DFT results

ωB97M-V//ωB97X-D3(BJ) run on gaseous Te2, name: ditellurium (remark: not checked against measurements; spin-contaminated) finished: vertical ionization potential = 8.18 eV
LAK on r2SCAN geometries run on underdense amorphous InGaZnO4 of density 5.24 g/cm³, Ga atom (bonded to 4 O; 3.85 Å from the defect) at an O vacancy holding one H (charge +1; as H on metal; the missing O was bonded to 1 In, 1 Ga and 1 Zn; nearest metals Zn at 1.9 Å, In at 2.2 Å, Zn at 2.7 Å, Ga at 2.9 Å and In at 3.2 Å) (remark: such values missed their lab check; a learned potential made the glass; the sign means little, as η is near 1) finished: ⁷¹Ga C_Q = 17.2 MHz
HISS run on interstitial O2 molecule in a-InGaO with In:Ga = 1:2, located by a void, where at net charge 0 it sits as triplet molecular O2, one end forming a 2.48 Å In–O bond and the other O free of metal bonds (remark: a learned potential made the glass; not checked against measurements, and a related check on crystals missed; one site in one model) finished: transition level ε(0/2-) measured down from the CBM = 1.17 eV, transition level ε(0/-) measured down from the CBM = 1.21 eV, transition level ε(-/2-) measured down from the CBM = 1.12 eV
r2SCAN+rVV10 run on bare Cu(111) surface, (cyclopentadienyl)tris(dimethylamido)hafnium adsorbed on a full inhibitor layer of ethanol (bound by EtOH → C2H5O* + ½ H2; 4.7 per nm²), less one molecule per cell,, A = 1.48 nm² per cell (remark: not checked against measurements; the inhibitors move aside, over an unknown barrier) finished: energy change on adsorption of the intact molecule (negative if bound) = -0.88 eV
HSE06 ΔSCF on r2SCAN+rVV10 geometries run on hydroxylated (0001) surface of α-Al2O3 with a bridging OH density of 15.3 nm⁻², Zr atom (bonded to 4 Br, and to 3 O of the surface) of intact adsorbed ZrBr4, adsorbed at a surface density of 0.73 × 10¹⁴ per cm² (remark: not checked against measurements; less sure for a transition metal in a compound) finished: ΔBE(Zr 3d5/2) vs. gas-phase ZrBr4 (reference Zr bonded to 4 Br) = -2.44 eV
LAK run on C54 TiSi2 (Fddd), r2SCAN structure, axes a < b < c finished: ballistic-limit conductance per cross-sectional area, current crossing the (111) plane = 0.644 ×10¹⁵ S/m²
r2SCAN + SOC run on LaMg2Ni (Cmcm), r2SCAN-relaxed structure, a < c < b finished: ballistic-limit conductance per cross-sectional area, current crossing the (001) plane = 0.340 ×10¹⁵ S/m², ballistic-limit conductance per cross-sectional area, current crossing the (100) plane = 0.482 ×10¹⁵ S/m², ballistic-limit conductance per cross-sectional area, current crossing the (010) plane = 0.245 ×10¹⁵ S/m², ballistic-limit conductance per cross-sectional area, current crossing the (110) plane = 0.456 ×10¹⁵ S/m², ballistic-limit conductance per cross-sectional area, current crossing the (101) plane = 0.458 ×10¹⁵ S/m², ballistic-limit conductance per cross-sectional area, current crossing the (011) plane = 0.315 ×10¹⁵ S/m²
transition-state theory on rev-vdW-DF2//r2SCAN+rVV10 run on amorphous SiO2 with 4.1 OH/nm², reaction [C4H12NSi]* + Mo(C6H6)2 → [C4H12NSi]Mo(C6H6)* + C6H6 at a full inhibitor layer of bis(dimethylamino)dimethylsilane (bound by SiMe2(NMe2)2 + H* → SiC4H12N* + C2H7N; 2.1 per nm²), supercell area 1.45 nm², p_gas = 10 Pa (remark: not checked against measurements; a structure isn't fully relaxed; from a constrained structure, not a true saddle; one patch of a glass that a learned potential made; the slab has a lower form; with estimated vibrations) finished: log10 of net reaction events per site per second at 150 °C, disregarding competing reactions = -20.0, log10 of net reaction events per site per second at 250 °C, disregarding competing reactions = -15.6, log10 of net reaction events per site per second at 350 °C, disregarding competing reactions = -12.6
DFT-PBEsol run on W_2/1T-SnS2 (monolayer), lowest-energy configuration found, surface reaction allowed (remark: the same calculation in r2SCAN+rVV10 missed its lab check; it reacts with the surface, and a lower structure may well be missing) finished: Eb = [n E_adatom/slab − E_cluster/slab − (n − 1) E_slab]/n = 0.53 eV, formation energy per atom relative to the bulk metal = 1.04 eV, cohesive energy per atom of the adsorbed cluster, including its bonding to the surface, vs. free atoms (positive = bound) = 8.10 eV
DFT-r2SCAN run on niobium disilicide (P6222), Nb_i (remark: this method missed its lab check on diffusion in compounds; a lower path may exist) finished: basal-plane migration energy = 1.25 eV, Q⊥c (formation plus migration), stoichiometric crystal at 300 °C = 7.12 eV
r2SCAN+rVV10 run on otherwise H-covered AlN(0001)-2×2 with N adatoms, reaction NH2* + H* → NH3(g) (recombinative desorption) at an adatom and the nearest rest atom (N-H and Al-NH2), in-plane supercell area of 1.00 nm² (remark: its k-points omit Γ, so the gap may be too wide) finished: vacuum-referenced highest occupied level of the unreacted slab = -5.77 eV, vacuum-referenced LUMO level of the slab prior to the reaction = -1.88 eV, position of the slab's highest filled level on the vacuum scale following the reaction and release of any volatile product = -4.96 eV
ωB97M-V/SMD//B3LYP-D4 run on ethylenediamine-assisted hydrolysis of the Si–O bond in Si(OH)F2-OSiH3 (SiO2 cluster model) in aqueous solution, 3 added explicit waters, c(etchant) = 1 mol/L, along the associative path (remark: this method missed its lab check) finished: contribution of the gas-phase electronic energy to Δ‡G at T = 25 °C = 84.5 kJ/mol, continuum solvation component of the Gibbs free energy barrier at 25 °C = -29.5 kJ/mol, ΔZPVE term in ΔG‡ (25 °C) = -5.2 kJ/mol, thermal enthalpy correction to ΔG‡ (excluding ZPE) at 25 °C = -1.0 kJ/mol, entropic component of the activation free energy (−TΔS, 25 °C) = 0.8 kJ/mol
vdW-DF2 run on Ti(OMe)4 adsorbed on bare Mo(110), molecular adsorption, coverage 0.89 nm⁻² finished: d_min(Ti_ads-Mo_surf) = 2.73 angstrom
ωB97X-D3(BJ) run on gaseous P(tBu)⁻, doublet, anion of: (tert-butyl)phosphorus finished: Hirshfeld charge q(P) = -0.59 e, t-butyl Hirshfeld charge = -0.41 e, Hirshfeld Nα − Nβ for the P atom = 0.87, Hirshfeld spin population on the tert-butyl ligand = 0.13
CCSD(T)//PBE0-D3(BJ) run on gas-phase reaction Ti(GeH3)(NMe2)3 → Ti(NMe2)3 + GeH3 (remark: not checked against measurements) finished: ΔH_diss(298 K) of the bond = 262.8 kJ/mol
HSE06 on r2SCAN geometries run on a-GaZnO (Ga:Zn = 1:1), O vacancy holding one H (charge 0; as H on metal; the missing O was bonded to 2 Ga and 1 Zn; nearest metals Ga at 1.8 Å, Zn at 2.0 Å, Ga at 2.9 Å, Zn at 3.0 Å and Zn at 3.1 Å) (remark: not checked against measurements; a learned potential made the glass; this form is never the stable one in HSE06) finished: second-moment width √M2 of the full In, Ga and H ESR hyperfine envelope = 95.2 mT, rms width of the whole ESR spectrum from In, Ga and H hyperfine coupling with the dominant nucleus omitted = 5.3 mT, effective fraction of the ~160-atom cell over which the spin is delocalised (participation ratio) = 0.036